Simulation summary

Si-H scission by HF (aq., SiH(SiH3)2-H cluster for Si), 2 additional explicit water molecules, 1 M etchant, associative mechanism; DLPNO-CCSD(T)/CBS//B3LYP-D4 plus ωB97M-V/SMD solvation (remark: this method missed its lab check; in ωB97M-V/SMD it lies below a neighboring minimum, so is no barrier from that side); relative Gibbs energy of TS2 (Si-H cleavage and H transfer, 25 °C, separated reactants = 0) 125.0 kJ mol⁻¹
aqueous H3PO4 attack on the Sn-O bond joining Sn(OH)3 and OZn(OH)(H2O)2 in a cluster model of an In/Ga/Zn/Sn oxide like IGZO or ITO, 3 additional explicit water molecules, 1 M etchant, pathway in which the metal first binds the incoming group; PBE0-D3(BJ)/SMD//B3LYP-D4 (remark: this method missed its lab check; in ωB97M-V/SMD it lies below a neighboring minimum, so is no barrier from that side; includes the metal's uptake of water; the metal may hold too few waters; forms with a further bridge, which can be much lower, were left out); relative Gibbs energy of TS2 (hydrogen transfer, 25 °C, separated reactants as zero) -126.8 kJ mol⁻¹
aqueous cleavage of the Si-H bond of SiH(CH3)2-H (a cluster model of hydrogen-rich SiC or SiCO) by F⁻, 3 additional explicit water molecules, 1 M etchant, associative mechanism; ωB97M-V/SMD//B3LYP-D4 (remark: this method missed its lab check; in ωB97M-V/SMD it lies below a neighboring minimum, so is no barrier from that side); Gibbs free energy of TS2 (Si–H bond cleavage) relative to the separated reactants at 25 °C 92.0 kJ mol⁻¹
Ti–O bond cleavage in the titanium silicate cluster model Ti(OSiH3)2(OH)–OSiH3 by HF with H3O⁺ in aqueous solution, microsolvated by 3 additional H2O, c(preassociated etchant) = 1 mol/L, entering ligand first adds to the metal center; ωB97M-V/SMD//B3LYP-D4 (remark: this method missed its lab check; in ωB97M-V/SMD it lies below a neighboring minimum, so is no barrier from that side; includes the metal's uptake of water; the metal may hold too few waters; forms with a further bridge, which can be much lower, were left out); relative Gibbs energy of TS2 (hydrogen transfer, 25 °C, separated reactants as zero) -31.3 kJ mol⁻¹
the aqueous cleavage of the Ta-O bond of TaO(OH)2-OTaO(OH)2 (a cluster model of Ta2O5) by H2O2 (keeping its O-O bond), 3 further explicit waters, etchant at 1 mol/L, a path on which the metal first binds the new group; PBE0-D3(BJ)/SMD//B3LYP-D4 (remark: this method missed its lab check; in ωB97M-V/SMD it lies below a neighboring minimum, so is no barrier from that side; includes the metal's uptake of water; the metal may hold too few waters; forms with a further bridge, which can be much lower, were left out); relative Gibbs energy of TS2 (hydrogen transfer, 25 °C, separated reactants as zero) -68.8 kJ mol⁻¹
Ge-O hydrolysis step in acidic wet etching of GeO2 (modeled by the Ge(OGeH3)(OH)2-OGeH3 cluster) with aqueous H3O⁺, 3 additional explicit water molecules, 1 M etchant, associative mechanism; PBE0-D3(BJ)/SMD//B3LYP-D4 (remark: this method missed its lab check; in ωB97M-V/SMD it lies below a neighboring minimum, so is no barrier from that side; probably too high, as the hydronium must stay beside the bond); relative Gibbs energy of TS2 (hydrogen transfer, 25 °C, separated reactants as zero) 43.3 kJ mol⁻¹
F⁻-mediated splitting of TaO(OH)2-OTaO(OH)2 (Ta2O5 model cluster) at its Ta–O bond under aqueous conditions, 2 additional explicit water molecules, 1 M etchant, pathway in which the metal first binds the incoming group; ωB97M-V/C-PCM//B3LYP-D4 (remark: this method missed its lab check; in ωB97M-V/SMD it lies below a neighboring minimum, so is no barrier from that side; includes the metal's uptake of water; the metal may hold too few waters; forms with a further bridge, which can be much lower, were left out); Gibbs free energy of TS2 (Ta–O bond cleavage) relative to the separated reactants at 25 °C -93.5 kJ mol⁻¹
H3O⁺-promoted acid hydrolysis of the B–O bond of the B(OH)2–OSi(OH)3 cluster in water (model of borosilicate glass), 4 additional explicit water molecules, 1 M etchant, associative mechanism; PBE0-D3(BJ)/SMD//B3LYP-D4 (remark: this method missed its lab check; in ωB97M-V/SMD it lies below a neighboring minimum, so is no barrier from that side; probably too high, as the hydronium must stay beside the bond); relative Gibbs energy of TS2 (hydrogen transfer, 25 °C, separated reactants as zero) 56.6 kJ mol⁻¹
the aqueous cleavage of the Sc-N bond of Sc(OH)2(H2O)-NHSc(OH)2(H2O) (a cluster model of ScN) by HF2⁻, 3 further explicit waters, etchant at 1 mol/L, a path on which the metal first binds the new group; LC-ωPBE-D3(BJ)/SMD//B3LYP-D4 (remark: this method missed its lab check; includes the metal's uptake of water; the metal may hold too few waters; forms with a further bridge, which can be much lower, were left out); Gibbs energy of the second transition state relative to the separated reactants, Sc–F forms and Sc–O breaks, 25 °C -64.1 kJ mol⁻¹; TS3 free energy vs. free reactants (H transfer with Sc-N bond rupture, 25 °C) -74.1 kJ mol⁻¹
the aqueous cleavage of the Sn-O bond of SnF3-OSi(OH)3 (a cluster model of a silicate of Sn) by H3PO4, 3 further explicit waters, etchant at 1 mol/L, a path on which the metal first binds the new group; ωB97M-V/C-PCM//B3LYP-D4 (remark: this method missed its lab check; in ωB97M-V/SMD it lies below a neighboring minimum, so is no barrier from that side; includes the metal's uptake of water; the metal may hold too few waters; forms with a further bridge, which can be much lower, were left out); relative Gibbs energy of TS2 (hydrogen transfer, 25 °C, separated reactants as zero) -132.7 kJ mol⁻¹
SiH(GeH3)2–OH + H2O (aqueous Si–O cleavage assisted by H3PO4, SiGe cluster model), 3 additional explicit water molecules, 1 M etchant, associative mechanism; PBE0-D3(BJ)/SMD//B3LYP-D4 (remark: this method missed its lab check; in ωB97M-V/SMD it lies below a neighboring minimum, so is no barrier from that side); Gibbs free energy of TS2 (Si–O bond cleavage with H transfer) relative to the separated reactants at 25 °C 61.4 kJ mol⁻¹
aqueous-phase Si–Br bond breaking induced by the HF2⁻ ion in Si(SiH3)3–Br (model cluster for halogen-etched silicon), 4 additional explicit water molecules, 1 M etchant, associative mechanism; PBE0-D3(BJ)/SMD//B3LYP-D4 (remark: this method missed its lab check; no saddle was found, so a constrained structure stands in for it); Gibbs free energy of TS2 (Si–Br bond cleavage) relative to the separated reactants at 25 °C -5.8 kJ mol⁻¹
aqueous reaction of water with the GeO2 model cluster Ge(OH)3-OGe(OH)3 that breaks the Ge–O bond, 6 additional explicit water molecules, pure water, associative mechanism; ωB97M-V/SMD//B3LYP-D4 (remark: this method missed its lab check; in ωB97M-V/SMD it lies below a neighboring minimum, so is no barrier from that side); relative Gibbs energy of TS2 (hydrogen transfer, 25 °C, separated reactants as zero) 28.6 kJ mol⁻¹; free energy of the third activated complex (H transfer) relative to the sum of the individual reactant free energies at 25 °C 31.3 kJ mol⁻¹
rupture of the Si–O bond of Si(OH)3-OSi(NH2)3 (a model cluster for silicon oxynitride) by a water molecule with the aid of H3PO4 in aqueous solution, 3 additional explicit water molecules, 1 M etchant, associative mechanism; ωB97M-V/C-PCM//B3LYP-D4 (remark: this method missed its lab check; in ωB97M-V/SMD it lies below a neighboring minimum, so is no barrier from that side); G_rel of the 2nd TS (2 H transfers, T = 25 °C, zero at isolated reactants) 73.3 kJ mol⁻¹; ΔG(separated reactants → Si-O cleavage TS3) at 25 °C 63.7 kJ mol⁻¹
aqueous hydrolysis of the silicon–nitrogen bond by H2O in silicon nitride modeled as the SiF3-NHSi(OH)3 cluster, 3 additional explicit water molecules, pure water, associative mechanism; ωB97M-V/SMD//B3LYP-D4 (remark: this method missed its lab check; in ωB97M-V/SMD it lies below a neighboring minimum, so is no barrier from that side); relative Gibbs energy of TS2 (hydrogen transfer, 25 °C, separated reactants as zero) 4.3 kJ mol⁻¹
aqueous Si-Ge scission with OH⁻ as the etching species (Si(SiH3)2(OH)-GeH3 cluster for SiGe), 3 additional explicit water molecules, 1 M etchant, associative mechanism; PBE0-D3(BJ)/SMD//B3LYP-D4 (remark: this method missed its lab check; no saddle was found, so a constrained structure stands in for it); Gibbs free energy of TS2 (Si–Ge bond cleavage) relative to the separated reactants at 25 °C 8.9 kJ mol⁻¹
the aqueous cleavage of the Ge-Si bond of Ge(SiH3)(OH)2-SiH3 (a cluster model of SiGe) by water, 2 further explicit waters, in pure water, direct path with no adduct; PBE0-D3(BJ)/SMD//B3LYP-D4 (remark: this method missed its lab check; in ωB97M-V/SMD it lies below a neighboring minimum, so is no barrier from that side); G_rel of the 2nd TS (2 H transfers, T = 25 °C, zero at isolated reactants) 143.9 kJ mol⁻¹
the aqueous cleavage of the Si-N bond of Si(NH2)(OH)2-NHSiH3 (a cluster model of silicon nitride) by water (helped by NH3), 3 further explicit waters, etchant at 1 mol/L, associative path; r²SCAN-D4/SMD//B3LYP-D4 (remark: this method missed its lab check; in ωB97M-V/SMD it lies below a neighboring minimum, so is no barrier from that side); relative Gibbs energy of TS2 (hydrogen transfer, 25 °C, separated reactants as zero) -0.9 kJ mol⁻¹; G_rel of the 5th TS (Si-N bond scission, T = 25 °C, referenced to separated reactants) 9.2 kJ mol⁻¹
hydrolytic Si–N scission mediated by aqueous NH3 in a Si(NHSiH3)(NH2)2-NHSiH3 cluster representing silicon nitride, 3 additional explicit water molecules, 1 M etchant, associative mechanism; PBE0-D3(BJ)/SMD//B3LYP-D4 (remark: this method missed its lab check; in ωB97M-V/SMD it lies below a neighboring minimum, so is no barrier from that side); G_rel of the 2nd TS (2 H transfers, T = 25 °C, zero at isolated reactants) 51.4 kJ mol⁻¹; relative Gibbs energy of TS4 (Si-N bond breaking, 25 °C, separated reactants set to zero) 33.3 kJ mol⁻¹
the aqueous oxidation of the Ge-Ge bond of GeH(GeH3)(OH)-GeH3 (a cluster model of germanium) by peracetic acid with HF, 3 further explicit waters, etchant at 1 mol/L, its parts already together, multistep oxidation; ωB97M-V/C-PCM//B3LYP-D4 (remark: this method missed its lab check; probably too high, as this functional overestimates saddles with a long O-O bond); Gibbs energy of the second transition state relative to the separated reactants, 2 Ge-O bonds form, Ge-Ge breaks and O-O breaks, 25 °C 120.0 kJ mol⁻¹
H2O attack and B-N bond breaking in B(NH2)2-NHB(NH2)2 (cluster representing boron nitride), in water, 3 additional explicit water molecules, pure water, associative mechanism; r²SCAN-D4/SMD//B3LYP-D4 (remark: this method missed its lab check; in ωB97M-V/SMD it lies below a neighboring minimum, so is no barrier from that side); relative Gibbs energy of TS2 (hydrogen transfer, 25 °C, separated reactants as zero) 27.8 kJ mol⁻¹; free energy of the third activated complex (H transfer) relative to the sum of the individual reactant free energies at 25 °C 29.2 kJ mol⁻¹
the aqueous cleavage of the Si-O bond of Si(CH3)2(OH)-OSi(OH)3 (a cluster model of a low-k organosilicate) by HF2⁻, 3 further explicit waters, etchant at 1 mol/L, associative path; LC-ωPBE-D3(BJ)/SMD//B3LYP-D4 (remark: this method missed its lab check; no saddle was found, so a constrained structure stands in for it); Gibbs free energy of TS2 (Si–O bond cleavage with H transfer) relative to the separated reactants at 25 °C 84.1 kJ mol⁻¹
Si–N bond cleavage in the silicon oxynitride cluster model Si(OSiH3)2(NH2)-NHSiH3 by H2F3⁻ in aqueous solution, 3 additional explicit water molecules, 1 M etchant, associative mechanism; ωB97M-V/SMD//B3LYP-D4 (remark: this method missed its lab check; in ωB97M-V/SMD it lies below a neighboring minimum, so is no barrier from that side); relative Gibbs energy of TS2 (hydrogen transfer, 25 °C, separated reactants as zero) -19.1 kJ mol⁻¹
aqueous-phase Si–O bond scission in the SiO2 cluster model Si(OH)F2-OSi(OH)3 by HF in the presence of H3PO4, associative mechanism, 3 additional explicit waters, preformed etchant complex at 1 mol/L; ωB97M-V/C-PCM//B3LYP-D4 (remark: this method missed its lab check; in ωB97M-V/SMD it lies below a neighboring minimum, so is no barrier from that side); relative Gibbs energy of TS2 (hydrogen transfer, 25 °C, separated reactants as zero) 50.7 kJ mol⁻¹
aqueous reaction of water with the InP model cluster In(OH)2(H2O)-PH2 that breaks the In–P bond, hydrolytic cleavage in neat water with 3 additional explicit waters; r²SCAN-D4/SMD//B3LYP-D4 (remark: this method missed its lab check; no saddle was found, so a constrained structure stands in for it; includes the metal's uptake of water; the metal may hold too few waters); Gibbs free energy of TS2 (In–P bond cleavage) relative to the separated reactants at 25 °C 28.9 kJ mol⁻¹
aqueous-phase scission of the aluminum–oxygen bond in Al(OH)F(H2O)-OAl(OH)2(H2O) (a molecular model for Al2O3) by HCl, microsolvated by 3 additional H2O, c(preassociated etchant) = 1 mol/L, entering ligand first adds to the metal center; ωB97M-V/SMD//B3LYP-D4 (remark: this method missed its lab check; includes the metal's uptake of water; the metal may hold too few waters; forms with a further bridge, which can be much lower, were left out); Gibbs free energy of TS2 (Al–O bond cleavage) relative to the separated reactants at 25 °C -6.5 kJ mol⁻¹
HF-induced splitting of ScCl2(H2O)-NHSc(OH)2(H2O) (ScN model cluster) at its Sc–N bond with H3O⁺ as co-reactant under aqueous conditions, microsolvated by 3 additional H2O, c(preassociated etchant) = 1 mol/L, entering ligand first adds to the metal center; LC-ωPBE-D3(BJ)/SMD//B3LYP-D4 (remark: this method missed its lab check; no saddle was found, so a constrained structure stands in for it; a structure keeps a stray imaginary mode; includes the metal's uptake of water; the metal may hold too few waters; forms with a further bridge, which can be much lower, were left out); Gibbs free energy of TS2 (Sc–N bond cleavage) relative to the separated reactants at 25 °C -123.3 kJ mol⁻¹
the aqueous cleavage of the Si-Cl bond of SiH(SiH3)2-Cl (a cluster model of silicon after a halogen's etch) by F⁻, 3 further explicit waters, etchant at 1 mol/L, associative path; LC-ωPBE-D3(BJ)/SMD//B3LYP-D4 (remark: this method missed its lab check; no saddle was found, so a constrained structure stands in for it); Gibbs free energy of TS2 (Si–Cl bond cleavage) relative to the separated reactants at 25 °C -17.6 kJ mol⁻¹
reaction in which HCl cleaves the Zr–N bond of Zr(OH)3-NHZr(OH)3, a model fragment of an oxidised zirconium nitride surface, in an aqueous medium, microsolvated by 3 additional H2O, c(preassociated etchant) = 1 mol/L, entering ligand first adds to the metal center; PBE0-D3(BJ)/SMD//B3LYP-D4 (remark: this method missed its lab check; includes the metal's uptake of water; the metal may hold too few waters; forms with a further bridge, which can be much lower, were left out); Gibbs free energy of TS2 (Zr–N bond cleavage) relative to the separated reactants at 25 °C -113.6 kJ mol⁻¹
F⁻-mediated splitting of SiF3-OSiH3 (SiO2 model cluster) at its Si–O bond under aqueous conditions, without additional explicit water molecules, etchant 1 mol L⁻¹, associative route; ωB97M-V/C-PCM//B3LYP-D4 (remark: this method missed its lab check; no saddle was found, so a constrained structure stands in for it; with so few waters the separated reactants lie too high, so the etchant seems too reactive); Gibbs free energy of TS2 (Si–O bond cleavage) relative to the separated reactants at 25 °C 51.2 kJ mol⁻¹
aqueous oxidation of the Si-Sb bond of SiH2(OH)-SbH2 (a cluster model of antimony-doped silicon) by H2O2 with HCl, microsolvated by 3 additional waters, 1 M etchant with its components preassociated, oxidation via a stepwise route; ωB97M-V/C-PCM//B3LYP-D4 (remark: this method missed its lab check; probably too high, as this functional overestimates saddles with a long O-O bond); Gibbs energy of the second transition state relative to the separated reactants, Sb-O forms, Si-Sb breaks, O-O breaks and 3 H transfers, 25 °C 95.6 kJ mol⁻¹
aqueous reaction SiF3-CH3 + H2O (Si–C cleavage, low-k organosilicate cluster model), 6 additional explicit water molecules, pure water, associative mechanism; ωB97M-V/SMD//B3LYP-D4 (remark: this method missed its lab check; in ωB97M-V/SMD it lies below a neighboring minimum, so is no barrier from that side); G_rel of the 2nd TS (2 H transfers, T = 25 °C, zero at isolated reactants) 31.2 kJ mol⁻¹